Calculated properties

According to r2SCAN meta-GGA, the (101) surface of Pr3Sm2Ge3 (space group I4cm) has a γ_surf of 0.96 J/m2.
According to r2SCAN meta-GGA, a (0001) slab of BaGa₄O₇ (barium gallium oxide) (space group P6₃/m) has a γ_surf of 1.08 J/m2.
According to r2SCAN meta-GGA, a (11-21) slab of intermetallic HfCo₂ (space group P6₃/mmc) has a γ_surf of 2.53 J/m2.
At the r2SCAN meta-GGA level, a (100) slab of Li₂SrBr₄ (lithium strontium bromide) (space group C2/m) shows a γ_surf of 0.12 J/m2.
At the r2SCAN meta-GGA level, a (10-1) slab of Er₄Mg₃Si₂ (erbium magnesium silicide) (space group P2/m) shows a γ_surf of 0.98 J/m2.
According to r2SCAN meta-GGA, a (010) slab of ordered BaTe₁.₅Se₁.₅ (space group Cm) has a γ_surf of 0.39 J/m2.
At the r2SCAN meta-GGA level, a (010) slab of Zr₃SiC (space group Cmcm) shows a γ_surf of 1.97 J/m2.
According to r2SCAN meta-GGA, the (110) surface of Y2Rh2Si (space group C2/c) has a γ_surf of 1.42 J/m2.
According to r2SCAN meta-GGA, a (11-1) slab of ordered Ge₀.₇₅Si₁.₂₅B₅ (space group P1) (remark: may be polar) has a γ_surf of 2.36 J/m2.
At the r²SCAN+rVV10 level, a (31-1) slab of LiGdHg₇Zn₇Se₈S₈ (space group Cm) shows a γ_surf of 0.46 J/m2.
At the r2SCAN meta-GGA level, a (150) slab of YRuSi₂ (yttrium ruthenium silicide) (space group Cmcm) shows a γ_surf of 1.46 J/m2.
According to DFT (PBEsol), a (101) slab of KLaTa₂O₇ (potassium lanthanum tantalum oxide) (space group P4₁22) has a γ_surf of 1.19 J/m2.